At the CCSD(T)//ωB97X-D3(BJ) level, the gas-phase ion-pair formation e⁻ + GaCpCl2 → GaCpCl⁺ + Cl⁻ + e⁻ (remark: not checked against measurements) shows a thermochemical threshold energy at 0 K of 7.11 eV.
According to CCSD(T)//ωB97X-D3(BJ), the gas-phase dissociative ionization e⁻ + SiMe2F(NHSiMe3) → SiMe2F + NHSiMe3⁺ (rearranged) + 2 e⁻ (remark: not checked against measurements) has a thermochemical threshold energy at 0 K of 10.89 eV.
At the ωB97M-V//ωB97X-D3(BJ) level, the gas-phase dissociative ionization e⁻ + SiCl3(iPr-amd) → SiCl3 + iPr-amd⁺ (rearranged) + 2 e⁻ (iPr-amd: N,N'-diisopropylacetamidinato) (remark: not checked against measurements) shows a thermochemical threshold energy at 0 K of 9.87 eV.
At the PBE0-D3(BJ)//ωB97X-D3(BJ) level, the gas-phase dissociative electron attachment e⁻ + SeMe(NHtBu) → Se(NHtBu) + CH3⁻ (remark: not checked against measurements) shows a thermochemical threshold energy at 0 K of 2.29 eV.
According to r²SCAN-D4//ωB97X-D3(BJ), the gas-phase dissociative electron attachment e⁻ + SbMe2(NEtMe) → SbMe(NEtMe) + CH3⁻ (remark: not checked against measurements) has a thermochemical threshold energy at 0 K of 2.32 eV.
According to CCSD(T)//ωB97X-D3(BJ), the gas-phase dissociative ionization e⁻ + GaCl2(NMe3) → GaCl(NMe3)⁺ + Cl + 2 e⁻ (remark: not checked against measurements) has a thermochemical threshold energy at 0 K of 10.35 eV.
At the PBE0-D3(BJ)//ωB97X-D3(BJ) level, the gas-phase dissociative electron attachment e⁻ + CrCp(OH) → Cr(OH)⁻ + Cp (remark: not checked against measurements) shows a thermochemical threshold energy at 0 K of 2.61 eV.
At the B2GP-PLYP-D3(BJ)//ωB97X-D3(BJ) level, the gas-phase dissociative electron attachment e⁻ + MgH(NEt2) → MgH + NEt2⁻ (remark: not checked against measurements) shows a thermochemical threshold energy at 0 K of 2.40 eV.
According to CCSD(T)//ωB97X-D3(BJ), the gas-phase ion-pair formation e⁻ + MoCpMe2 → MoMe2⁺ + Cp⁻ + e⁻ (remark: not checked against measurements; a ground state's spin is unsure) has a thermochemical threshold energy at 0 K of 9.15 eV.
According to B2GP-PLYP-D3(BJ)//ωB97X-D3(BJ), the gas-phase dissociative ionization e⁻ + La(NH2)(NEtMe)2 → La(NEtMe)2 + NH2⁺ + 2 e⁻ (remark: not checked against measurements) has a thermochemical threshold energy at 0 K of 15.09 eV.
According to CCSD(T)//ωB97X-D3(BJ), the gas-phase dissociative electron attachment e⁻ + ScH(NMe2)2 → Sc(NMe2)2 + H⁻ (remark: not checked against measurements) has a thermochemical threshold energy at 0 K of 2.49 eV.
At the CCSD(T)//ωB97X-D3(BJ) level, the gas-phase dissociative ionization e⁻ + TiCl3(NMe2) → TiCl3 + NMe2⁺ (rearranged) + 2 e⁻ (remark: not checked against measurements; some of this molecule's thresholds have a large triples correction) shows a thermochemical threshold energy at 0 K of 9.16 eV.
According to ωB97M-V//ωB97X-D3(BJ), the gas-phase dissociative ionization e⁻ + Hf(NMe2)2(OH) → Hf(NMe2)(OH) + NMe2⁺ (rearranged) + 2 e⁻ (remark: not checked against measurements) has a thermochemical threshold energy at 0 K of 9.39 eV.
At the B2GP-PLYP-D3(BJ)//ωB97X-D3(BJ) level, the gas-phase dissociative electron attachment e⁻ + TaCl4(Me-amd) → TaCl4 + Me-amd⁻ (Me-amd: N,N'-dimethylacetamidinato) (remark: not checked against measurements) shows a thermochemical threshold energy at 0 K of 2.66 eV.
According to PBE0-D3(BJ)//ωB97X-D3(BJ), the gas-phase ion-pair formation e⁻ + MnCp(CO)(CNMe) → MnCp(CO)⁺ + CNMe⁻ (as loosely held pieces) + e⁻ (CNMe: methyl isocyanide) (remark: not checked against measurements; a ground state's spin is unsure) has a thermochemical threshold energy at 0 K of 7.66 eV.
At the r²SCAN-D4//ωB97X-D3(BJ) level, the gas-phase dissociative ionization e⁻ + MgCp(vinyl) → Mg(vinyl)⁺ + Cp + 2 e⁻ (remark: not checked against measurements) shows a thermochemical threshold energy at 0 K of 10.27 eV.
According to CCSD(T)//ωB97X-D3(BJ), the gas-phase dissociative ionization e⁻ + GaF3(NCMe) → GaF2(NCMe)⁺ + F + 2 e⁻ (NCMe: acetonitrile) (remark: not checked against measurements) has a thermochemical threshold energy at 0 K of 12.49 eV.
At the CCSD(T)//ωB97X-D3(BJ) level, the gas-phase dissociative ionization e⁻ + SbMe2(NHtBu) → SbMe2 + NHtBu⁺ (rearranged) + 2 e⁻ (remark: not checked against measurements) shows a thermochemical threshold energy at 0 K of 7.63 eV.
At the PBE0-D3(BJ)//ωB97X-D3(BJ) level, the gas-phase ion-pair formation e⁻ + GeCl3(hfac) → GeCl3⁺ + hfac⁻ + e⁻ (hfac: hexafluoroacetylacetonato) (remark: not checked against measurements) shows a thermochemical threshold energy at 0 K of 7.34 eV.
According to r²SCAN-D4//ωB97X-D3(BJ), the gas-phase dissociative ionization e⁻ + ScCp2Br → ScCpBr + Cp⁺ + 2 e⁻ (remark: not checked against measurements) has a thermochemical threshold energy at 0 K of 12.29 eV.
At the CCSD(T)//ωB97X-D3(BJ) level, the gas-phase ion-pair formation e⁻ + BMe(NMe2)2 → BMe(NMe2)⁺ + NMe2⁻ + e⁻ (remark: not checked against measurements) shows a thermochemical threshold energy at 0 K of 9.87 eV.
At the ωB97M-V//ωB97X-D3(BJ) level, the gas-phase ion-pair formation e⁻ + Co(NH2)(cod) → Co(NH2)⁻ + cod⁺ + e⁻ (cod: 1,5-cyclooctadiene) (remark: not checked against measurements) shows a thermochemical threshold energy at 0 K of 9.54 eV.
According to r²SCAN-D4//ωB97X-D3(BJ), the gas-phase dissociative ionization e⁻ + Zn(NMe2)2 → Zn(NMe2) + NMe2⁺ (rearranged) + 2 e⁻ (remark: not checked against measurements) has a thermochemical threshold energy at 0 K of 8.72 eV.
At the PBE0-D3(BJ)//ωB97X-D3(BJ) level, the gas-phase dissociative electron attachment e⁻ + SnCl3(hfac) → SnCl2(hfac)⁻ + Cl (hfac: hexafluoroacetylacetonato) (remark: not checked against measurements) shows a thermochemical threshold energy at 0 K of -0.82 eV.